First-principles data

| compound | case | theory | remark | ΔE of the parent bulk phase versus wurtzite (P63mc) [meV per cation] |
|---|---|---|---|---|
| 8-cation-layer free-standing (100) slab of NaCl-type AlN (Fm-3m) | 2×2 cell, with 3 H2O taken up on each face per 32 Å² cell | one-shot HSE06 on r2SCAN+rVV10 orbitals and geometries | not checked against measurements | 314.4 |